First-principles data

crystal & symmetry & functional & remark & enthalpy of mixing ΔH$_{mix}$ from the C2/m end members Ba$_2$Bi$_2$O$_2$Te$_3$ and Ba$_2$Sb$_2$O$_2$Te$_3$ [meV/atom] \\
\hline
Ba$_2$BiSbO$_2$Te$_3$ & Cm, no. 8 & LDA & doubtful: it includes the strain energy of another functional's geometry & -0.310 \\